[r²SCAN] CaNi2CuZn2 (No. 65): net magnetic moment = 0.00 μB per atom
[r²SCAN] TbPd2As2 (No. 139) (remark: 4f moments left out): net magnetic moment = 0.00 μB per atom